Computed values

We ran r2SCAN+rVV10 on the reaction O-WF5* + NH3 → O-WF4(NH2)* + HF (co-reactant's ligand exchange; following O-H* + WF6 → O-WF5* + HF; the grafted W is bonded to one O of the surface) on low-cristobalite SiO2(101) with 4.9 single silanol groups per square nanometre (1.63 nm² surface cell) and found that its zero-point correction to the activation barrier (from the adsorbed state) is -0.06 eV, its zero-point correction to the transition-state energy (relative to the separated reactants) is 0.11 eV and its zero-point correction to the adsorption energy before reaction is 0.17 eV. We ran r2SCAN+rVV10 on the etch step F2(g) → F (on its neighbour Si and a further Si) + F (on its neighbour Si), with the surface's Si-Si parted (the first reaction of F2 near the Ge-Si dimer bond of (*Si)2(*SiF)GeF) on Si0.5Ge0.5(100)-(2×1) with one F per dimer atom (bonded neighbors of one Ge in the initial state: F (1.74 Å), Si (2.40 Å), Si (2.41 Å), Si (2.46 Å), lateral cell area 1.22 nm²) (remark: one random arrangement of the alloy; the saddle may be that of another motion) and found that its zero-point correction to the activation barrier (from the adsorbed state) is -0.02 eV and its zero-point correction to the transition-state energy (relative to the separated reactants) is 0.01 eV. When the etch step (*Si)2GeCl2 + HCl(g) → (*Si)GeCl3 + *SiH (HCl breaking the Ge-Si back bond; once the site has reacted with 1 Cl2; Ge in place of the reacting Si atom) on Si(100)-(2×1), with one Cl on each dimer atom (1.18 nm² cell) is calculated with r2SCAN+rVV10 (remark: includes the strain of a crowded layer), the zero-point correction to the activation barrier (from the adsorbed state) is -0.05 eV, the zero-point correction to the transition-state energy (relative to the separated reactants) is -0.03 eV, the zero-point correction to the adsorption energy before reaction is 0.02 eV and the zero-point correction to the reaction energy (from the separated reactants to the product) is 0.07 eV.